We ran GGA-PBEsol on La/K co-doped perovskite SrZrO3 (1 La_Sr + 1 K_Sr per 8 f.u.) (unstressed, most stable arrangement identified, Pm space group, pseudo-cubic notation with a ≤ b ≤ c) (remark: not checked against measurements; the cell is polar, so this may be a frozen ferroelectric's response; includes local shifts around the defects) and found that its ionic polarization from formal charges is 5.1 μC/cm². When rock-salt CaO with 1 Zn for Ca in 16 formula units (stress-free, space group Im-3m, pseudocubic axes a ≤ b ≤ c) is calculated with GGA-PBEsol (remark: not checked against measurements; functionals give different space groups; includes local shifts around the defects), the ionic polarization from formal charges is 0.0 μC/cm². When perovskite RbNbO3 (stress-free, space group Amm2, pseudocubic axes a ≤ b ≤ c) is calculated with r2SCAN+rVV10 (remark: not checked against measurements; the perovskite cell is probably only metastable; the soft mode is very sensitive to the pseudopotentials; the cell is polar, so this may be a frozen ferroelectric's response; one mode may be slightly unstable), the ionic polarization from formal charges is 31.6 μC/cm². We ran GGA-PBEsol on rutile-phase TiO2 containing 2 Y and 1 W in place of Ti atoms per 16 formula units (stress-free P1 cell, most stable atomic arrangement found, axes from the ideal rutile unit cell (a ≤ b)) (remark: not checked against measurements; the rutile cell can't hold a distortion that may lower it; the cell is polar, so this may be a frozen ferroelectric's response; undoped rutile TiO2 comes out much too soft; includes local shifts around the defects) and found that its ionic polarization from formal charges is 14.6 μC/cm². When rutile TiO2 with 1 Ti replaced by Nd and 1 interstitial hydrogen in a supercell of 16 formula units (stress-free P1 cell, most stable atomic arrangement found, axes from the ideal rutile unit cell (a ≤ b)) is calculated with r2SCAN+rVV10 (remark: not checked against measurements; the rutile cell is partly reconstructed; the rutile cell can't hold a distortion that may lower it; the cell is polar, so this may be a frozen ferroelectric's response; undoped rutile TiO2 comes out much too soft; includes local shifts around the defects), the ionic polarization from formal charges is 11.0 μC/cm². When lanthanum- and antimony-doped TiO2 anatase (1 La and 1 Sb in place of titanium in 16 formula units) (most stable configuration found, fully relaxed cell, P1 symmetry, ideal anatase axes with a ≤ b) is calculated with GGA-PBEsol (remark: not checked against measurements; functionals give different space groups; the cell is polar, so this may be a frozen ferroelectric's response; includes local shifts around the defects), the ionic polarization from formal charges is 7.2 μC/cm². We ran GGA-PBEsol on (La, Sc) co-doped Ruddlesden-Popper Sr4Ti3O10 (1 La on Sr sites and 1 Sc on Ti sites per 2 formula units) (most stable configuration found, zero-stress relaxation, SG P1, axes a ≤ b as in the ideal Ruddlesden-Popper cell) (remark: not checked against measurements; the Ruddlesden-Popper cell can't hold tilts that may lower it; the cell is polar, so this may be a frozen ferroelectric's response; includes local shifts around the defects) and found that its ionic polarization from formal charges is 5.3 μC/cm². We ran r2SCAN+rVV10 on rutile-structured TiO2 with La-for-Ti and Cl-for-O substitutions (1 and 1, respectively, per 16-f.u. supercell) (most stable configuration found, cell and ions fully relaxed, Cm symmetry, ideal rutile axes (a ≤ b)) (remark: not checked against measurements; the rutile cell can't hold a distortion that may lower it; functionals disagree on whether it's polar; the cell is polar, so this may be a frozen ferroelectric's response; its symmetry isn't settled; undoped rutile TiO2 comes out much too soft; includes local shifts around the defects) and found that its ionic polarization from formal charges is 26.2 μC/cm². When SrZrO3 (perovskite, 8 f.u. cell, 1 La in place of Sr, 1 N in place of O) (unstressed, most stable arrangement identified, Pm space group, pseudo-cubic notation with a ≤ b ≤ c) is calculated with LDA (remark: not checked against measurements; the cell is polar, so this may be a frozen ferroelectric's response; includes local shifts around the defects), the ionic polarization from formal charges is 1.6 μC/cm². We ran GGA-PBEsol on Ruddlesden-Popper Ba4Ti3O10 ((001) film at 0% biaxial strain, space group Fmm2, the ideal Ruddlesden-Popper cell's axes a ≤ b) (remark: not checked against measurements; the cell is polar, so this may be a frozen ferroelectric's response) and found that its ionic polarization from formal charges is 15.0 μC/cm². When perovskite BaZrO3 with 1 Mg for Ba in 8 formula units (stress-free, space group Amm2, pseudocubic axes a ≤ b ≤ c) is calculated with GGA-PBEsol (remark: not checked against measurements; the cell is polar, so this may be a frozen ferroelectric's response; includes local shifts around the defects), the ionic polarization from formal charges is 17.6 μC/cm². We ran r2SCAN+rVV10 on perovskite BaTiO3 with 1 Y for Ti and 1 F for O in 8 formula units (lowest arrangement found, stress-free, space group P1, pseudocubic axes a ≤ b ≤ c) (remark: not checked against measurements; the cell is polar, so this may be a frozen ferroelectric's response; includes local shifts around the defects) and found that its ionic polarization from formal charges is 22.0 μC/cm². When TiO2 in the rutile structure with Ti partially replaced by In and V (1 and 1, respectively, in 16 formula units) (most stable configuration found, cell and ions fully relaxed, Cm symmetry, ideal rutile axes (a ≤ b)) is calculated with LDA (remark: not checked against measurements; the cell is polar, so this may be a frozen ferroelectric's response; undoped rutile TiO2 comes out much too soft; includes local shifts around the defects), the ionic polarization from formal charges is 12.3 μC/cm². When perovskite BaTiO3:In,Ta (1 In_Ti + 1 Ta_Ti per 8 f.u.) (most stable configuration found, fully relaxed, monoclinic Cm, pseudocubic a ≤ b ≤ c) is calculated with GGA-PBEsol (remark: not checked against measurements; the cell is polar, so this may be a frozen ferroelectric's response; includes local shifts around the defects), the ionic polarization from formal charges is 19.9 μC/cm². When anatase TiO2 with 4 Mg for Ti and 8 Sb for Ti in 12 formula units (lowest arrangement found, stress-free, space group Cm, the ideal anatase cell's axes a ≤ b) is calculated with LDA (remark: not checked against measurements; includes local shifts around the defects), the ionic polarization from formal charges is 2.4 μC/cm².